Calculated properties

polar orthorhombic (Pca21) ZrO2 with Ba on 6.25% of the cation sites and W on 6.25% of the cation sites, stress-free, one quasi-random Zr28Ba2W2O64 cell | DFT-HSE06 (remark: not checked against measurements; the polar phase is strongly distorted) | calculated band gap (counting any defect levels) 4.2 eV
cluster of 6 Zn atoms on Si(111) terminated by a single H on each top Si atom, energetically best arrangement flat on the substrate | r²SCAN+rVV10 | shortest Zn-Zn distance within the cluster 2.54 Å | shortest distance to a surface H atom 2.22 Å | net Bader charge on the cluster 0.22 e | net Hirshfeld spin moment on the cluster 0.0 μB | adhesion energy against the free cluster frozen in this shape (positive if bound) 1.16 eV
reaction Al(N(CH3)2)(CH3)* → Al(CH3)* + N(CH3)2* on Mo(110) | harmonic transition-state theory on rev-vdW-DF2 (remark: this method missed its lab check on barriers) | log10 of the forward rate constant in s⁻¹ (200 °C) 9.4 | log10 of the forward rate constant in s⁻¹ (300 °C) 10.0 | log10 of the forward rate constant in s⁻¹ (400 °C) 10.3 | log10 of the backward rate constant in s⁻¹ (300 °C, per site at unit coverages) 7.6
OH-terminated a-MoO$_3$ (4.1 OH/nm²) as a model for molybdenum native oxide, bis(2,4-dimethylpentadienyl)ruthenium adsorbed, surface cell area 1.46 nm² | rev-vdW-DF2//r²SCAN+rVV10 (remark: not checked against measurements; a structure isn't fully relaxed; includes a surface proton's move; its electronic state is in doubt; one patch of a glass that a learned potential made) | molecular adsorption energy (negative if bound) -1.34 eV
AlN(10-10), with one NH2 on each top Al and one H on each top N, loss peak (mostly the N-H stretch of weakly hydrogen-bonded NH bonded to three Al) in the infrared difference spectrum (after less before, reacting groups only, field normal to the surface, 20 cm-1 line width) of the step N-H* + HfCl4 → N-HfCl3* + HCl, 0.9 nm² cell | r²SCAN+rVV10 (remark: not checked against measurements; noisy force constants; the product may have lower forms) | infrared intensity lost (per cell, as that of one line of the same height) 33 km/mol
YAG (Y$_3$Al$_5$O$_{12}$), substitutional C on the Al site, at the 24d position, 4 × O at ⟨d⟩ = 1.77 Å | DD-RSH-CAM (remark: the host's gap may be too wide; this method missed its lab check) | transition level above valence band (+1/-1) 6.38 eV | transition level below conduction band (+1/-1) 1.71 eV
hexagonal LaCu$_2$ in #191 | LAK (remark: not checked against measurements) | Fermi surface area summed over both spins 26.8 Å⁻² | mean Fermi velocity 6.40 ×10⁵ m/s | density of states at the Fermi level 0.562 states/(eV atom)
CH2CHCCH adsorbed on Si-terminated hexagonal MoSi2(10-11) | detailed balance with unit sticking on r²SCAN+rVV10//rev-vdW-DF2 (remark: the same calculation in rev-vdW-DF2 missed its lab check on binding energies) | log10 of the desorption rate constant in s⁻¹ (200 °C) -21.6 | log10 of the desorption rate constant in s⁻¹ (300 °C) -14.3 | log10 of the desorption rate constant in s⁻¹ (400 °C) -9.2